ZnInGaTe3S (P1) | r2SCAN+D3(BJ) | ΔH_mix relative to ZnInGaTe4 (I-4) and ZnInGaS4 (I-4): 26.28 meV/atom
rhombohedral Cd1 In4 S1 Sb4 (R3m) | AM05 | formation energy from the elements: -0.2 eV atom⁻¹